Simulation summary

r2SCAN+U run on BaCaFeF₇ (space group P2/c), at a temperature of 300 K finished: κL ∥ a (within one 100 nm grain) = 1.1 W m⁻¹ K⁻¹, intragrain lattice thermal conductivity along b for a grain size of 100 nm = 0.92 W m⁻¹ K⁻¹, phonon thermal conductivity in the c direction inside one 100 nm grain = 0.80 W m⁻¹ K⁻¹
DFT (r2SCAN) run on Cu₃NbSe₂S₂ (space group Cmm2), at a temperature of 600 K finished: κL ∥ a (within one 100 nm grain) = 1.7 W m⁻¹ K⁻¹, intragrain lattice thermal conductivity along b for a grain size of 100 nm = 1.6 W m⁻¹ K⁻¹, phonon thermal conductivity in the c direction inside one 100 nm grain = 1.6 W m⁻¹ K⁻¹
r2SCAN+rVV10 run on CuInGeSe4 (space group I-4), at 300 K finished: κL ∥ a (within one 100 nm grain) = 2.1 W m⁻¹ K⁻¹, intragrain lattice thermal conductivity along b for a grain size of 100 nm = 2.1 W m⁻¹ K⁻¹, phonon thermal conductivity in the c direction inside one 100 nm grain = 3.2 W m⁻¹ K⁻¹
DFT (r2SCAN) run on La₂MgZnS₅ (space group Cmc2₁), at a temperature of 600 K finished: κL ∥ a (within one 100 nm grain) = 1.5 W m⁻¹ K⁻¹, intragrain lattice thermal conductivity along b for a grain size of 100 nm = 0.95 W m⁻¹ K⁻¹, phonon thermal conductivity in the c direction inside one 100 nm grain = 0.89 W m⁻¹ K⁻¹
r2SCAN+U run on Ba2Fe(BO3)2 (space group P-1), at 600 K finished: κL ∥ a (within one 100 nm grain) = 1.5 W m⁻¹ K⁻¹, intragrain lattice thermal conductivity along b for a grain size of 100 nm = 1.4 W m⁻¹ K⁻¹, phonon thermal conductivity in the c direction inside one 100 nm grain = 0.95 W m⁻¹ K⁻¹
DFT (r2SCAN) run on B₈O (space group Pm), at a temperature of 600 K finished: κL ∥ a (within one 100 nm grain) = 21 W m⁻¹ K⁻¹, intragrain lattice thermal conductivity along b for a grain size of 100 nm = 19 W m⁻¹ K⁻¹, phonon thermal conductivity in the c direction inside one 100 nm grain = 18 W m⁻¹ K⁻¹
r2SCAN+U run on NiZrF6 (space group R-3), at 300 K finished: κL ∥ a (within one 100 nm grain) = 3.0 W m⁻¹ K⁻¹, intragrain lattice thermal conductivity along b for a grain size of 100 nm = 3.0 W m⁻¹ K⁻¹, phonon thermal conductivity in the c direction inside one 100 nm grain = 4.1 W m⁻¹ K⁻¹
DFT (r2SCAN) run on Ta₂S (space group Pbcm), at a temperature of 600 K (remark: metallic, and in good metals electrons carry most of the heat; the lattice part leaves out scattering by electrons, so may be too high) finished: κL ∥ a (within one 100 nm grain) = 2.9 W m⁻¹ K⁻¹, intragrain lattice thermal conductivity along b for a grain size of 100 nm = 4.3 W m⁻¹ K⁻¹, phonon thermal conductivity in the c direction inside one 100 nm grain = 1.6 W m⁻¹ K⁻¹
DFT (r2SCAN) run on LaOSe (space group Cmce), at a temperature of 600 K finished: κL ∥ a (within one 100 nm grain) = 0.67 W m⁻¹ K⁻¹, intragrain lattice thermal conductivity along b for a grain size of 100 nm = 1.7 W m⁻¹ K⁻¹, phonon thermal conductivity in the c direction inside one 100 nm grain = 1.6 W m⁻¹ K⁻¹
r2SCAN+rVV10 run on Ca₂GeBr₆ (space group P3̄1m), at a temperature of 300 K finished: κL ∥ a (within one 100 nm grain) = 1.5 W m⁻¹ K⁻¹, intragrain lattice thermal conductivity along b for a grain size of 100 nm = 1.5 W m⁻¹ K⁻¹, phonon thermal conductivity in the c direction inside one 100 nm grain = 0.41 W m⁻¹ K⁻¹
DFT (r2SCAN) run on In6S7 (space group P21/m), at 300 K finished: κL ∥ a (within one 100 nm grain) = 0.54 W m⁻¹ K⁻¹, intragrain lattice thermal conductivity along b for a grain size of 100 nm = 0.98 W m⁻¹ K⁻¹, phonon thermal conductivity in the c direction inside one 100 nm grain = 0.39 W m⁻¹ K⁻¹
DFT (r2SCAN) run on RbSnIO₆ (space group P6₃22), at a temperature of 300 K finished: κL ∥ a (within one 100 nm grain) = 4.8 W m⁻¹ K⁻¹, intragrain lattice thermal conductivity along b for a grain size of 100 nm = 4.8 W m⁻¹ K⁻¹, phonon thermal conductivity in the c direction inside one 100 nm grain = 0.88 W m⁻¹ K⁻¹
DFT (r2SCAN) run on zircon-type YbVO₄, at a temperature of 300 K finished: κL ∥ a (within one 100 nm grain) = 3.6 W m⁻¹ K⁻¹, intragrain lattice thermal conductivity along b for a grain size of 100 nm = 3.6 W m⁻¹ K⁻¹, phonon thermal conductivity in the c direction inside one 100 nm grain = 4.8 W m⁻¹ K⁻¹
DFT (r2SCAN) run on MgSn₂O₃ (space group Pnma), at a temperature of 300 K finished: κL ∥ a (within one 100 nm grain) = 1.9 W m⁻¹ K⁻¹, intragrain lattice thermal conductivity along b for a grain size of 100 nm = 4.7 W m⁻¹ K⁻¹, phonon thermal conductivity in the c direction inside one 100 nm grain = 1.9 W m⁻¹ K⁻¹
DFT (r2SCAN) run on FePt₃O₈ (space group P6₃mc), at a temperature of 600 K finished: κL ∥ a (within one 100 nm grain) = 6.7 W m⁻¹ K⁻¹, intragrain lattice thermal conductivity along b for a grain size of 100 nm = 6.7 W m⁻¹ K⁻¹, phonon thermal conductivity in the c direction inside one 100 nm grain = 2.3 W m⁻¹ K⁻¹
DFT (r2SCAN) run on In₆IrO₁₂ (space group R3̄), at a temperature of 600 K finished: κL ∥ a (within one 100 nm grain) = 1.6 W m⁻¹ K⁻¹, intragrain lattice thermal conductivity along b for a grain size of 100 nm = 1.6 W m⁻¹ K⁻¹, phonon thermal conductivity in the c direction inside one 100 nm grain = 2.1 W m⁻¹ K⁻¹